ScAlSi (No. 139), on the lattice of ScAlGe / DFT-HSE06 / density of states within about 0.2 eV of the Fermi energy 0.343 states/eV per atom